Calculated properties

aqueous cleavage of the Zr-O bond of Zr(OH)3-OSi(OH)3 (a cluster model of a silicate of Zr) by water, +3 explicit H2O, pure H2O, hydrolysis
functional: ωB97M-V/C-PCM//B3LYP-D4
remark: this method missed its lab check; the change with temperature is unreliable; the metal has fewer neighbors than in many solids, so may react far more easily than its film; the metal may hold too few waters; ωB97M-V's barriers on metals are below measured ones; forms with a further bridge, which can be much lower, were left out
log10 of the Eyring rate constant per bond (s⁻¹) in pure water at 80 °C: 3.2
log10 of the Eyring rate constant per bond (s⁻¹) in pure water at 160 °C: 4.8

Ti-O bond breaking by HF(aq) plus H₃O⁺(aq) in TiO₂ modeled as a Ti(OH)₃-OTi(OH)₃ cluster, microsolvated by 3 additional H2O, c(preassociated etchant) = 1 mol/L, entering ligand first adds to the metal center
functional: LC-ωPBE-D3(BJ)/SMD//B3LYP-D4
remark: this method missed its lab check; the change with temperature is unreliable; the metal has fewer neighbors than in many solids, so may react far more easily than its film; the metal may hold too few waters; ωB97M-V's barriers on metals are below measured ones; forms with a further bridge, which can be much lower, were left out
log10 of the per-bond transition state theory rate in s⁻¹ at 80 °C with 1 M preformed etchant complex: 5.7